transition-state theory on ωB97M-V//r2SCAN+rVV10 with a CCSD(T) cluster correction predicts that the etch step (*Ge)(*Si)(*SiH)SiF + HF(g) → (*Ge)(*SiH)SiF2 + *SiH (HF breaking the Si-Si back bond; Ge in place of one of the site's Si neighbours) on Si(100) 2×1 with both atoms of every dimer bearing one H (surface unit cell of 1.18 nm²) (remark: r2SCAN+rVV10 missed its lab check on barriers) has a log10 r (r in s⁻¹ per free site) from the gas phase at 1 Torr, 25 °C of -22.3, a log10 r (r in s⁻¹ per free site) from the gas phase at 1 Torr, 250 °C of -11.4, a log10 r (r in s⁻¹ per free site) from the gas phase at 1 Torr, 600 °C of -5.5, a log10 of the surface reaction rate constant in s⁻¹ at 25 °C, from the adsorbed state of -17.9, a log10 of the surface reaction rate constant in s⁻¹ at 250 °C, from the adsorbed state of -4.9 and a log10 of the surface reaction rate constant in s⁻¹ at 600 °C, from the adsorbed state of 2.0.
transition-state theory on rev-vdW-DF2//r2SCAN+rVV10 predicts that the etch step (*O)3SiH + HF(g) → (*O)3SiF + H2(g) (HF replacing H) on α-cristobalite SiO2(101) slab terminated by 4.9 single Si–OH groups per nm² of surface (1.63 nm² supercell) (remark: r2SCAN+rVV10 missed its lab check on barriers) has a log₁₀ of the barrier-crossing rate (s⁻¹ per free site) from the gas phase at 250 °C and 1 Torr of -7.4, a log₁₀ of the barrier-crossing rate (s⁻¹ per free site) from the gas phase at 600 °C and 1 Torr of -3.2, a log10 k (k in s⁻¹, reaction from the adsorbed state, 25 °C) of -15.4, a log10 k (k in s⁻¹, reaction from the adsorbed state, 250 °C) of -3.4 and a log10 k (k in s⁻¹, reaction from the adsorbed state, 600 °C) of 3.0.